Computed values

Task: estimate the DFT-r2SCAN result for Co2 Ga1 Y1 (space group Pmma, #51) (remark: the magnetic order is undecided).
Answer: largest site-resolved magnetic moment 1.90 Bohr magnetons, magnetization 0.00 T, magnitude of the spin polarisation P at the Fermi energy 0.00 % and lowest energy among non-FM spin configurations, referenced to FM -1 meV per magnetic atom

Task: estimate the r2SCAN+U result for FeGaCrO4 (space group Imma).
Answer: largest site-resolved magnetic moment 3.34 Bohr magnetons, magnetization 0.00 T and lowest energy among non-FM spin configurations, referenced to FM -27 meV per magnetic atom

Q: What does DFT-r2SCAN give for VW5Sn (space group I4/mmm) (remark: the magnetic order is undecided)?
A: The largest site-resolved magnetic moment is 1.09 Bohr magnetons, the magnetization is 0.00 T, the magnitude of the spin polarisation P at the Fermi energy is 0.00 % and the lowest energy among non-FM spin configurations, referenced to FM is -4 meV per magnetic atom.

Q: What does DFT-r2SCAN give for F1 La23 O47 Tc1 (space group Pm, #6) (remark: the magnetic order is undecided)?
A: The largest site-resolved magnetic moment is 1.56 Bohr magnetons, the magnetization is 0.03 T and the lowest energy among non-FM spin configurations, referenced to FM is 0.0 meV per magnetic atom.